Computed values

Calculations on rhombohedral scandium sesquioxide (Sc2O3) (No. 167) with GW (G0W0 from r²SCAN) yield a theoretical bandgap of 6.8 eV. Experiment gives Sc2O3 (Ia-3) a band gap of 5.7 eV.